Calculated properties

- rhombohedral gallium(II) telluride (R3m, no. 160): r2SCAN+rVV10 electron affinity of the monolayer 3.69 eV, single-layer thickness (outermost atoms, center to center) 4.95 Å, relaxation strain of the exfoliated layer -0.2 %, bulk interlayer spacing 8.46 Å, minimum interlayer atom–atom distance 4.23 Å
- monoclinic germanium antimonide (C2/m, no. 12): r2SCAN+rVV10 electron affinity of the monolayer 3.73 eV, single-layer thickness (outermost atoms, center to center) 5.18 Å, bulk interlayer spacing 6.90 Å, minimum interlayer atom–atom distance 3.58 Å
- C10H11CoNO8 (P21): r2SCAN+rVV10 electron affinity of the monolayer 4.71 eV, single-layer thickness (outermost atoms, center to center) 12.24 Å, bulk interlayer spacing 10.86 Å, minimum interlayer atom–atom distance 1.52 Å
- monoclinic iridium(III) bromide (C2/m, no. 12): r2SCAN+rVV10 electron affinity of the monolayer 3.92 eV, single-layer thickness (outermost atoms, center to center) 2.79 Å, relaxation strain of the exfoliated layer 0.0 %, bulk interlayer spacing 5.99 Å, minimum interlayer atom–atom distance 3.76 Å
- CrPS4 (C2/m): r2SCAN+rVV10 electron affinity of the monolayer 5.51 eV, single-layer thickness (outermost atoms, center to center) 2.61 Å, bulk interlayer spacing 5.72 Å, minimum interlayer atom–atom distance 3.63 Å
- triclinic PbC12N4H10Br2 (P-1, no. 2): r2SCAN+rVV10 electron affinity of the monolayer 4.32 eV, single-layer thickness (outermost atoms, center to center) 4.52 Å, bulk interlayer spacing 5.75 Å, minimum interlayer atom–atom distance 2.62 Å
- monoclinic indium monotelluride (C2/m, no. 12): r2SCAN+rVV10 electron affinity of the monolayer 3.52 eV, single-layer thickness (outermost atoms, center to center) 6.11 Å, bulk interlayer spacing 7.70 Å, minimum interlayer atom–atom distance 3.91 Å
- monoclinic Cl2 Hg1 O2 Pb2 (C2/m, no. 12): r2SCAN+rVV10 electron affinity of the monolayer 2.95 eV, single-layer thickness (outermost atoms, center to center) 4.31 Å, bulk interlayer spacing 6.57 Å, minimum interlayer atom–atom distance 3.39 Å